Simulation summary

RPBE predicts that W-for-Si substitution at the (103)[010] symmetric tilt grain boundary in WSi2 with the C11b structure (antisite coverage of 1 atom per 1.00 nm²) (remark: not checked against measurements) has a minimum segregation energy over all sites, relative to a substitutional site in bulk WSi2 (negative if bound) of -1.80 eV.